First-principles data

compound  space group  method  result
double perovskite yttrium nickel manganite  -  r2SCAN+U  Y-projected mean phonon frequency 183 cm-1; Ni-projected mean phonon frequency 238 cm-1; Mn-projected mean phonon frequency 351 cm-1; O-projected mean phonon frequency 436 cm-1
orthorhombic Mg1 O4 Ti2  Imma, no. 74  r2SCAN+U  Mg-projected mean phonon frequency 332 cm-1; Ti-projected mean phonon frequency 277 cm-1; O-projected mean phonon frequency 430 cm-1
cubic Ga5 H15 Rb8  Fd-3, no. 203  r²SCAN  Rb-projected mean phonon frequency 61 cm-1; Ga-projected mean phonon frequency 142 cm-1; H-projected mean phonon frequency 841 cm-1
manganese metagermanate ilmenite  -  r2SCAN+U  Mn-projected mean phonon frequency 192 cm-1; Ge-projected mean phonon frequency 281 cm-1; O-projected mean phonon frequency 476 cm-1